DFT results

Cu2YLa [P4/mmm], neutral missing lanthanum atom, 32-atom cell by r2SCAN → density of states N(E) averaged over approximately EF ± 0.4 eV 0.736 states/eV per atom